OH on the silicon-terminated IrSi(011) surface, Miller index referred to axes b < a < c was studied in rev-vdW-DF2, where its net Bader charge of the adsorbate equals -0.80 e, its Δφ on adsorption at 1.57 nm² per adsorbate equals 0.00 eV and its upper end of the adsorbate's harmonic vibrational spectrum equals 3695 cm⁻¹.
HCl adsorbed at the hydroxylated (111) facet of bixbyite-structured In$_{2}$O$_{3}$ bearing 3.4 bridging OH groups per nm² (associative (non-dissociative) adsorption at 0.56 nm⁻²) was studied in rev-vdW-DF2//r2SCAN+rVV10 (remark: not checked against measurements; at best metastable, as a reacted form is lower in r2SCAN+rVV10), where its adsorption energy (negative if bound) equals -0.22 eV.
Within PBEsol on r2SCAN geometries, Sn replacing Ga at the I$_{1}$ fault, (0001) plane, in gallium(III) nitride in #186 (q = +1) (remark: not checked against measurements) is found to have a dopant segregation energy at the site closest to the fault plane, taken from the side of the polar fault with the lower dopant energy, negative values meaning segregation is favored of 0.015 eV and a minimum segregation energy over sites near the planar fault, for the side of the polar fault on which the defect has the lower energy, negative if bound to the fault of 0.002 eV.
Within HSE06, Mg on Y's site in YAl3N4 in Cm (an ordered alloy) (remark: a charge may not be stable; not checked against measurements) is found to have an E$_{ZPL}$ (electron capture, initial charge 0) of 2.77 eV, a Franck-Condon shift d$_{FC}$ for capture of an electron by a center of charge 0 of 0.84 eV, a mean phonon energy E$_{ph}$ for capture of an electron by the 0 charge state of 67 meV, a lower limit on the Huang–Rhys factor for electron capture by a center of charge 0 of 12.6, a classical ΔE$_{b}$ for nonradiative electron capture at charge 0 of 1.12 eV and a vertical emission energy for radiative electron capture by the 0 state of 1.93 eV.
Within ωB97M-V//ωB97X-D3(BJ), the MoCl⁻ + CO channel of dissociative attachment to MoCl(CO) in the gas phase (remark: not checked against measurements; a ground state's spin is unsure) is found to have a thermochemical threshold E$_{th}$(0 K) of 0.21 eV.
Within LAK on r2SCAN+rVV10 geometries, 2H-MoSe$_{2}$:Nb (P63/mmc, 12.5% Mo-site substitution, [Nb] = 2.0×10²¹ cm⁻³) (non-SOC calculation, bulk layered phase, ordered array of charge-neutral dopants, undoped lattice constants from r2SCAN+rVV10) (remark: not checked against measurements; the sampled k-points may miss some valleys) is found to have a VBM position above E$_{F}$ in the charged, jellium-compensated undoped cell with the same hole count of 0.471 eV.
Within PBE0-D3(BJ)//ωB97X-D3(BJ), gaseous TiFCl⁻ (doublet, anion of: chlorofluorotitanium) (remark: a ground state's spin is unsure) is found to have an electronic spin-state splitting E$_{quartet}$ − E$_{doublet}$ of -0.04 eV.
Within r2SCAN+rVV10, rutile TiO2 with 1 Hf for Ti in 8 formula units ((101) film clamped to the lattice of MoO2, space group P1, the ideal rutile cell's axes) (remark: not checked against measurements; for one orientation of the dopants; the cell is polar, so this may be a frozen ferroelectric's response; undoped rutile TiO2 comes out much too soft; includes local shifts around the defects) is found to have a P$_{ionic}$ from formal oxidation states of 6.2 μC/cm2.
Within optB88-vdW on rev-vdW-DF2 geometries, an ordered monolayer of the phosphonic acid C18H39O3P (R-PO(OH)2 → RPO3* + H2, R = octadecyl) on unmodified copper (111) (molecules packed at 4.55 per nm², 1 to a cell) (remark: not checked against measurements; noisy by about 0.05 eV) is found to have a work function of the bare surface of 5.07 eV.
the reaction CN* → C* + N* on Ni-terminated δ-Ni2Si(100) (axes b < a < c) was studied in RPBE//rev-vdW-DF2 (remark: not checked against measurements), where its reaction energy at infinite separation of the adsorbed species equals 1.73 eV.
YRhGe in Pnma (r2SCAN structure, axes b < a < c) was studied in r2SCAN, where its ⟨v$_{F}$⟩ equals 4.23 ×10⁵ m/s.
Within LC-ωPBE-D3(BJ)/SMD//B3LYP-D4, the aqueous cleavage of the Hf-O bond of Hf(OH)3-OZr(OH)3 (a cluster model of doped or mixed HfO2) by HCl (3 further explicit waters, etchant at 1 mol/L, its parts already together, a path on which the metal first binds the new group) (remark: this method missed its lab check; the change with temperature is unreliable; the metal has fewer neighbors than in many solids, so may react far more easily than its film; the metal may hold too few waters; ωB97M-V's barriers on metals are below measured ones; forms with a further bridge, which can be much lower, were left out) is found to have a decadic logarithm of the Eyring–Polanyi rate per bond in s⁻¹ at 80 °C with the pre-formed etchant complex at 1 mol dm⁻³ of 1.1.
Within r2SCAN, Cl on O's site in amorphous Ga-Zn oxide (Ga:Zn = 1:2) (at an O site originally bonded to Zn at 1.90 Å, Zn at 1.92 Å, Zn at 1.95 Å, Zn at 2.04 Å) (remark: a learned potential made the glass; not checked against measurements; one site in one model; includes a lasting rearrangement of the glass) is found to have a V_O filling energy per ½Cl$_{2}$ (charge 0 vacant, +1 occupied, ε$_{F}$ at the CBM, negative if energy is released) of -2.08 eV and a V_O filling energy per ½Cl$_{2}$ (charge +2 vacant, +1 occupied, ε$_{F}$ at the CBM, negative if energy is released) of -2.32 eV.
Within ωB97X-D3(BJ), gaseous C2H6⁺ (doublet, cation of: ethane) is found to have a shortest C–H bond length of 1.086 Å, a maximum C–H bond length of 1.137 Å and a separation between the carbon atoms of 1.596 Å.
Within DLPNO-CCSD(T)/CBS//B3LYP-D4 plus ωB97M-V/SMD solvation, the aqueous cleavage of the Si-N bond of Si(NH2)3-N(SiH3)2 (a cluster model of silicon nitride) by HF with H3O⁺ (3 further explicit waters, etchant at 1 mol/L, its parts already together, associative path) (remark: this method missed its lab check; in ωB97M-V/SMD it lies below a neighboring minimum, so is no barrier from that side) is found to have a relative Gibbs energy of TS2 (2 H transfers, 25 °C, separated reactants = 0) of -36.2 kJ mol⁻¹ and a Gibbs energy ΔG of transition state 3 (hydrogen transfer step) with respect to infinitely separated reactants at 25 °C of -88.2 kJ mol⁻¹.
Within transition-state theory on r2SCAN+rVV10 (no better than guessing on published processes), the initial uptake of bis(acetylacetonato)dioxomolybdenum after the inhibitor aniline (100 Pa; a full layer wherever it stays) on Mo(110) (bare) against a-Si$_{3}$N$_{4}$ terminated by NH$_{2}$ at 4.3 per nm² and NH at 4.3 per nm² (precursor pressure at the surface 10 Pa) (remark: this method missed its lab check on sticking probabilities; first steps on ideal surfaces, not a film's selectivity; one patch of a glass that a learned potential made; the limits are for a further step that takes 1 s or no time; the slab has a lower form; this approach missed its lab check on selectivity; uptake on Mo(110) is rough; uptake on Si3N4 may be too low) is found to have a lower bound on the orders of magnitude by which uptake is faster on Mo(110) than on Si$_{3}$N$_{4}$ at 350 °C of -5.0 and an upper limit of log10(R_Mo(110)/R_Si$_{3}$N$_{4}$) for uptake at 350 °C of -3.4.